First-principles data

Q: What does r²SCAN give for the (110) surface of Ba2SrGa (space group P4/mmm) (11.6 Å film)?
A: The work function Φ is 2.51 eV.

Task: estimate the r²SCAN result for a Si dopant on a Ge site in Ba2Mg6Ge3 (space group P31m) (substituted fraction x = 1/9).
Answer: substitution energy E_sub 0.48 eV

Q: What does GGA-PBEsol give for a Ga dopant on an Al site in YZn2Al2 (space group I4/mmm) (substituted fraction x = 1/10)?
A: The substitution energy E_sub is -0.07 eV.

Task: estimate the r²SCAN result for a neutral In vacancy in Zr4InC2Se (space group P-6m2) (32-atom cell).
Answer: average DOS within approximately ±0.4 eV of the Fermi level 0.322 states/eV per atom

Task: estimate the r²SCAN result for the Ti2Nb3N5 (001) surface (space group C2/m) (9.7 Å thick film).
Answer: work function Φ 3.14 eV

Q: What does PET-MAD-S 1.6 (machine-learned potential) give for FrNa2Cu3P2 (space group R-3m)?
A: The cell volume per atom is 24.0 Å^3/atom.

Q: What does GGA-PBEsol give for Ag2Cu3Al5 (space group Cm)?
A: The average DOS within approximately ±0.4 eV of the Fermi level is 0.228 states/eV per atom.

Task: estimate the PET-OMat-S (machine-learned potential) result for the In2GaP2As (11-20) surface (space group P-3m1) (9.5 Å thick film).
Answer: surface formation energy 0.31 J/m^2

Q: What does DFT-LDA give for the InB2P2As (11-20) surface (space group P3m1) (7.0 Å thick film)?
A: The VBM depth below vacuum is 5.21 eV.

Task: estimate the GGA-PBEsol result for a Hg dopant on an In site in monoclinic InNbO4 (substituted fraction x = 1/4).
Answer: substitution energy E_sub 4.76 eV

Task: estimate the r²SCAN result for a neutral vacancy on the Rb sublattice in Rb2CuTaS4 (space group Fddd) (32-atom supercell).
Answer: net spin magnetic moment per cell 1 μ_B and max. atomic spin moment m_s 0.121 μ_B

Q: What does optB86b-vdW+U give for a neutral vacancy on the Mn sublattice (site 1 of 2) in cubic Mn2O3 (40-atom supercell)?
A: The net spin magnetic moment per cell is 57 μ_B and the max. atomic spin moment m_s is 3.965 μ_B.

Task: estimate the r²SCAN result for the CuSnSb2 (110) surface (space group I-42d) (10.9 Å thick film).
Answer: surface formation energy 0.57 J/m^2

Task: estimate the r²SCAN result for CaTaNO2 (space group I4/mcm).
Answer: cell volume per atom 12.1 Å^3/atom

Task: estimate the GGA-PBEsol result for CaTi2In4 (space group I4/mmm).
Answer: bulk modulus 76 GPa

Task: estimate the r²SCAN result for a neutral P-on-C antisite (next to 3 Ti and 3 V) in Ti3VC2P2 (space group P3m1) (32-atom cell, from the pure elements).
Answer: formation energy 0.40 eV

Q: What does GGA-PBEsol give for a sheet of ZrP2O6F2?
A: The VBM depth below vacuum is 7.93 eV.

Q: What does r²SCAN give for an Al dopant on a Pt site in MnFe2Pt2Ni (space group P2/m) (substituted fraction x = 1/16)?
A: The substitution energy E_sub is 0.30 eV.

Task: estimate the GGA-PBEsol result for HfU3N4 (space group Pm-3m).
Answer: D_calc 14.84 g/cc, nearest-neighbor distance averaged over all atoms 2.368 Å, cell parameter a 4.735 Å, average distance between U and its 6 nearest neighbours 2.368 Å and average distance between Hf and its 6 nearest neighbours 2.368 Å

Q: What does HSE give for the Rh3BSn (100) surface (space group I4/mcm) (8.6 Å thick film)?
A: The work function Φ is 4.39 eV.

Q: What does DFT-LDA give for Si3GeS4Se4 (space group P1) (remark: doubtful: it includes the strain energy of another functional's geometry)?
A: The mixing enthalpy with respect to P21/c SiSSe and P21/c GeSSe is -0.253 meV/atom.

Q: What does GGA-PBEsol give for GaAl3BAs5 (space group Imm2) (remark: doubtful)?
A: The static dielectric constant is 13.3.

Task: estimate the r²SCAN+D3(BJ)+SOC result for the Ir2PdGa3 (110) surface (space group P4/mmm) (10.3 Å thick film).
Answer: surface formation energy 1.85 J/m^2

Q: What does HSE give for a W dopant on a Cu site in GeCu2O4 (space group Fddd) (substituted fraction x = 1/8) (remark: doubtful)?
A: The calculated occupied-unoccupied gap is 0.110 eV, the net spin magnetic moment per cell is 1 μ_B and the max. atomic spin moment m_s is 0.754 μ_B.

Task: estimate the GGA-PBEsol result for Ta5RhPt4 (space group P4/mmm).
Answer: average DOS within approximately ±0.4 eV of the Fermi level 0.631 states/eV per atom

Q: What does GGA-PBEsol give for the InGa2Sn (101) surface (space group P4/nmm) (4.1 Å thick film)?
A: The surface formation energy is 0.46 J/m^2.

Task: estimate the HSE result for a P dopant on a Cu site in chalcopyrite CuAlSe2 (substituted fraction x = 1/10).
Answer: calculated largest spacing between adjacent energy levels near the Fermi level 1.623 eV and calculated occupied-unoccupied gap 1.623 eV
As measured, undoped CuAlSe2 (chalcopyrite, I-42d) has a band gap of 2.67 eV (298 K).

Q: What does v2-sregTM give for an I dopant on a Te site in HfTiSe3Te (space group P3m1) (substituted fraction x = 1/4)?
A: The average DOS within approximately ±0.4 eV of the Fermi level is 0.450 states/eV per atom.

Task: estimate the HSE result for Co substituting for Pd in BaCa3Pd (space group I4mm) (1 in 5).
Answer: calculated occupied-unoccupied gap 0.000 eV

Task: estimate the GGA-PBEsol result for the (100) surface of TiTa2Nb2 (space group C2/m) (20.0 Å film).
Answer: average DOS within approximately ±0.2 eV of the Fermi level 1.438 states/eV per atom

Q: What does r²SCAN give for a neutral Se antisite on the Bi site (site 1 of 2) in Pb7Bi4Se13 (space group P-1) (48-atom host supercell, chemical potentials taken from the elemental phases)?
A: The formation energy is 1.94 eV.

Task: estimate the r²SCAN+SOC result for a Cu dopant on a Mg site in MgZrSb2 (space group P-3m1) (substituted fraction x = 1/9).
Answer: average DOS within approximately ±0.4 eV of the Fermi level 0.307 states/eV per atom